First-principles data

compound; system; functional; remark; change in adsorption energy from the clean surface (positive if weaker) [eV]
RuO4 adsorbed on Ru(0001) precovered with 9.8 O per nm²; 1.02 nm² cell; r2SCAN+rVV10//rev-vdW-DF2; "the same calculation in rev-vdW-DF2 missed its lab check on clean surfaces; an adsorbed state may be short-lived; it may split as it lands; a ligand has nearly left the adsorbed molecule; it binds differently on the clean surface"; 2.44
atomic O adsorbed on Mo(110) precovered with 6.8 O per nm²; 1.75 nm² cell; optB88-vdW//rev-vdW-DF2; "the same calculation in rev-vdW-DF2 missed its lab check on clean surfaces; the clean surface's cell may differ in width"; 0.40
H2 adsorbate on Rh(111) precovered with ethylcyclopentadienyl at an areal density of 2.5 nm⁻²; slab cell with a surface area of 1.57 nm²; rev-vdW-DF2; "this method missed its lab check on clean surfaces; an adsorbed state may be short-lived; it may split as it lands; the clean surface's cell may differ in width; it binds differently on the clean surface"; 0.42